{"compound": "vanadium pentafluoride", "space_group": "No. 62", "method": "r2SCAN+rVV10", "remark": "without LO-TO splitting", "top zone-centre optical mode [1/cm]": 847}